DFT results

crystal	space group	system	functional	remark	volume [Å³/atom]
Co3O6PdPt2	C2/m, monoclinic	biaxially strained by +2.4% in the (001) plane	DFT-PBEsol	-	10.4
AsCu2Mn2Sb	P4mm, tetragonal	[001] axis strained uniaxially by -1.2%	MACE-MPA-0 (machine-learned potential)	not the ground state	16.1
Si8W3Zr	Amm2, orthorhombic	-	DFT-r2SCAN	-	14.7
Ge3IrLa	I4mm, tetragonal	-	MACE-MPA-0 (machine-learned potential)	-	20.3